Computed values

Formula, Symmetry, System, Method, Magnetic moment [μB per atom]
SnNiPd₂, Fm-3m, same cell size and shape as Pd₂AgSn, r²SCAN+SOC, 0.13